{"compound": "Ru8Si3Ge9", "space_group": "P1", "method": "PET-MAD-S 1.6 (machine-learned potential)", "Voigt–Reuss–Hill shear modulus [GPa]": 85.44, "Hill-averaged Young's modulus [GPa]": 218.0, "frequency of the highest optical mode at Γ in the computed cell [cm^-1]": 404.5, "ν_VRH": 0.276, "longitudinal sound velocity vl (polycrystalline) [km s⁻¹]": 5.667, "polycrystalline transverse sound velocity [km s⁻¹]": 3.152}
{"compound": "Ir3Rh3Al8", "space_group": "Pm", "method": "r²SCAN", "mean nearest-neighbour (NN) distance of iridium for a coordination number of 11 [angstrom]": 2.686, "mean nearest-neighbour (NN) distance of rhodium for a coordination number of 11 [angstrom]": 2.660}
{"compound": "Cu2ZrS3", "space_group": "C2/m", "system": "(001) surface, 19.2 Å film", "method": "HSE06", "surface energy σ [J m-2]": 0.3}
{"compound": "tetragonal YC2", "space_group": "I4/mmm", "system": "F substituting for C, 1 in 16", "method": "WC", "remark": "doubtful: it includes the strain energy of another functional's geometry", "energy of substitution [eV]": -2.0}